Simulation summary

crystal, space group, system, functional, result
RbTaW2Se6, P-62m, -, r2SCAN+rVV10, calculated VBM–CBM gap 1.27 eV
ZrFeP, Pnma, -, r²SCAN, volumetric mass density 6.78 g/cc; energy above the convex hull of competing phases 24 meV/atom; E_coh 5.59 eV atom⁻¹; DOS(EF) 0.41 per eV per atom
CaAg2Cd10, Fmmm, -, r2SCAN+rVV10, net magnetic moment μ 0.00 μ_B/atom
ZnZr(PO₄)₂, I-4m2, -, PBE0, calculated direct gap Eg^dir 7.33 eV; volumetric mass density 4.58 g/cc; energy above the convex hull of competing phases 49 meV/atom
magnesium sulfide, R3m, -, HSE06+D3, calculated VBM–CBM gap 3.72 eV
Rh₃GaSb, P4/nmm, compare: mixture, BEEF-vdW, formation energy calculated with the BEEF-vdW functional -0.435 eV atom⁻¹; Bayesian error estimate for the energy of formation (BEEF-vdW) 0.107 eV atom⁻¹; ensemble spread of the energy of decomposition into competing phases 24 meV/atom; fraction of ensemble samples in which its formation from the competing phases is energetically favourable 21 %
CsCo₃O₆, P6₃/mcm, -, r²SCAN, K0 73 GPa
RhPO4, Pnma, -, TASK, calculated offset of the lowest direct gap above the band gap from the TASK meta-GGA 0.14 eV
MgAl₂Te₄, P6₃mc, -, rev-vdW-DF2, volumetric mass density 4.49 g/cc; energy above the convex hull of competing phases 32 meV/atom
Sr₃Te₂Br₂, R-3m, -, r2SCAN+rVV10, E_form -2.17 eV atom⁻¹
hexagonal close-packed iridium, -, -, GGA-PBEsol, E_form 0.08 eV atom⁻¹
Cs₂GaAlSe₄, C2, anion: Se, r²SCAN, hydrolysis energy (forming H₂Se) -0.69 eV per H₂O
SrVTeO₆, P312, -, r²SCAN, calculated VBM–CBM gap 0.86 eV
Cs7K2Ag3As2I6, R-3m, -, r2SCAN+rVV10, E_form -1.18 eV atom⁻¹
Mg6Cd23SnSe30, P1, -, HSEsol, net magnetic moment μ 0.00 μ_B/atom
Ca₂Cu₆P₅, I4/mmm, -, r²SCAN, shear modulus G 56 GPa; tensile modulus 142 GPa